Computed values

scalar-relativistic r2SCAN gives an isolated pair of neutral H and Au atoms (lowest electronic state found, spin-unrestricted) an expectation value of S² at a separation of 0.07 Å of 0.00, an expectation value of S² at a separation of 0.1 Å of 0.00, an expectation value of S² at a separation of 0.125 Å of 0.00, an expectation value of S² at a separation of 0.15 Å of 0.00, an expectation value of S² at a separation of 0.2 Å of 0.00 and an expectation value of S² at a separation of 0.25 Å of 0.00. r2SCAN with HSE06 band edges predicts that Zn on B's site in cubic BAs in F-43m (in the growth that favours it most, with chemical potentials relative to the elements of -0.67 eV for Zn and -0.24 eV for B) (remark: not checked against measurements) has an E_f(q = 0, E_F = E_VBM) of 2.47 eV, an E_f(q = -1, E_F = E_VBM) of 2.72 eV and a defect formation energy at mid-gap of 1.81 eV. HSE06 gives the point defect B_i in diamond cubic Si in Fd-3m, #227 (total magnetic moment 0 μB for q = +1 and 1 μB for q = 0) (remark: one charge is never the lowest (negative U)) a (0/+1) charge transition level above the VBM of 0.98 eV and a (0/+1) charge transition level below the CBM of 0.16 eV. In the lab, Si (Fd-3m) shows a defect level below the conduction band of 0.13 eV (for B, interstitial B, single donor (0/+), negative-U) and a defect level below the conduction band of 0.15 eV (single crystal, for B, donor, interstitial, approximate, EPR thermal decay). r2SCAN + spin-orbit coupling + Boltzmann transport with a constant mean free path predicts that NaGe6As6 in C2/m, #12 (relaxed using the r2SCAN functional, b the shortest axis and a the longest) (remark: the same calculation in r2SCAN missed its lab check; a component's sign depends on the scattering that is assumed; so anisotropic that a polycrystal's value can lie far from the mean) has a 295 K ordinary Hall coeff. (low field, avg. over directions, − for electrons, + for holes) of -10.7 ×10⁻¹⁰ m³/C. rev-vdW-DF2//r2SCAN+rVV10 predicts that the reaction O(surface) + 2 HF(g) → 2 F(surface) + H2O(g) on fluorinated HfO2(-111) (monoclinic, rearranged, with F) following O → 2 F substitution at 0.8 sites/nm² (A = 1.31 nm² per surface cell) (remark: not checked against measurements; a rebuilt layer, which a real surface needn't reach) has a ΔE_r averaged over coverage from 0 to this value of -1.12 eV. LDA predicts that Zn-Nb co-doped wurtzite GaN with 8.33% Zn and 4.17% Nb on the cation sites (unstressed, disorder represented by a single Ga42Zn4Nb2N48 quasirandom cell) (remark: the same calculation in r2SCAN+rVV10 missed its lab check) has a high-frequency dielectric constant perpendicular to the c axis of 6.01 and a high-frequency relative permittivity ε_∞ along c of 6.21. r2SCAN+rVV10 predicts that B-substituted wurtzite Al0.75Sc0.25N (8.33% cation-site substitution) (unstressed, disorder represented by a single Al32Sc12B4N48 quasirandom cell) (remark: not checked against measurements) has an a-axis length of 3.206 angstrom and a c of 4.957 angstrom. r2SCAN predicts that tetragonal (P42/nmc) Hf0.5Zr0.5O2 with Gd on 3.12% of the cation sites, Ga on 3.12% of the cation sites and compensating vacancies on 1.56% of the O sites (stress-free, one quasi-random Hf15Zr15GdGaO63 cell) (remark: not checked against measurements) has a smallest pseudocubic lattice constant of 5.090 angstrom, a pseudocubic lattice parameter b_pc, with a_pc ≤ b_pc ≤ c_pc of 5.093 angstrom and a longest pseudocubic lattice parameter of 5.214 angstrom. LAK on r2SCAN geometries gives an O atom (neighbours Zn at 1.95 Å (which has 4 O), Ga at 1.95 Å (5 O), In at 2.15 Å (5 O), Zn at 2.22 Å (4 O); 2.44 Å from the defect) at interstitial H (charge 0; as H on metal; nearest metals Zn at 1.6 Å, In at 2.0 Å, Zn at 2.5 Å, Zn at 2.7 Å and Ga at 3.0 Å) in InGaZnO4 (amorphous) (remark: a learned potential made the glass; the structure isn't a minimum in HSE06; this form is never the stable one in HSE06) a Fermi contact coupling A_iso of ¹⁷O of -34.7 MHz, a smallest-magnitude principal value of the ¹⁷O hyperfine tensor of -18.0 MHz, a principal value of A(¹⁷O) with the second-largest magnitude of -18.3 MHz and a largest-magnitude principal value of the ¹⁷O hyperfine tensor of -67.7 MHz. DD-PBE0 gives N on O's site in amorphous In-Ga-Zn oxide (In:Ga:Zn = 1:1:2) (mean over sites) (remark: a learned potential made the glass; not checked against measurements, and a related check on crystals missed; a single hole may be bound too weakly) a (0/+1) charge transition level below the CBM of 1.52 eV, a (-1/0) charge transition level below the CBM of 1.44 eV, a (0/+1) charge transition level above the VBM of 1.97 eV and a (-1/0) charge transition level above the VBM of 2.04 eV. r2SCAN+rVV10//rev-vdW-DF2 gives the reaction IrH(PF3)4(g) + 1/2 CH3OH(g) → Ir(s) + 4 PF3(g) + 1/2 CH4(g) + 1/2 H2O(g) (remark: this method missed its lab check, putting depositions too far uphill) a ZPE-uncorrected reaction energy (electronic energies only) of 2.40 eV, a Gibbs reaction energy at 200 °C, all gases at 1 bar each of -0.43 eV, a Gibbs reaction energy at 300 °C, all gases at 1 bar each of -0.97 eV and a Gibbs reaction energy at 400 °C, all gases at 1 bar each of -1.50 eV. HSE06 predicts that the point defect Co_i in diamond-cubic Ge in Fd-3m, #227 (remark: a lower state may be missing; a further charge may be stable; this method missed its lab check) has a maximum stable charge state of 1 e and a q_min (lowest stable charge state) of 0.00 e.